Computed values

compound, space group, method, remark, E_form [eV/atom]
Cr2AuSe4, "Fd-3m, no. 227", r²SCAN+rVV10, -, -0.60
PbZn2Se2Te, P3m1, LDA, doubtful: it includes the strain energy of another functional's geometry, -0.36
Ti4CoPd, P4/mmm, r2SCAN, -, -0.37
PdV2S6, C2/m, SevenNet-l3i5 (machine-learned potential), doubtful: it includes the strain energy of another functional's geometry, -0.57